Simulation summary

crystal; symmetry; case; theory; remark; highest optical phonon frequency at Γ [1/cm]
SrMg₂Au intermetallic; Cmcm, No. 63; -; PBEsol; without LO-TO splitting; 237
AlBN₂; Pmc2₁, No. 26; at 2 GPa; r2SCAN; without LO-TO splitting; 1021
LiPd2H; Fd-3m; -; PBEsol; without LO-TO splitting; 1463
GaAl₃As₃Sb; P3m1, No. 156; biaxial ε∥ = +1.2%, (0001) plane; r2SCAN; without LO-TO splitting; 371
Ga₃AlAs₃N; Pmm2, No. 25; -; r2SCAN; without LO-TO splitting; 514
CaZr₂Ni₂ intermetallic; I4/mmm, No. 139; -; HSE06; without LO-TO splitting; 248
HgSnSe2; P4/mmm; -; SevenNet-l3i5 (machine-learned potential); without LO-TO splitting; 125
potassium calcium magnesium arsenide (K₂CaMgAs₂); P-4m2, No. 115; -; PBEsol; without LO-TO splitting; 255